Computed values

Crystal, Symmetry, System, Theory, Electron affinity [eV]
Hf2SSe3, No. 10, "2D form, 1 ML", MS-PBEl, 4.9
In2GaNSb2(11-20) surface, No. 156, 6.2-Å-thick slab, r²SCAN+D3(BJ)+SOC, 4.5
Ge2Si5, C2/m, "(001) surface, 17.6 Å film, hydrogen-capped", HISS, 3.4
CrSnO4(100) surface, No. 119, 7.6-Å-thick slab, r²SCAN+rVV10, 5.3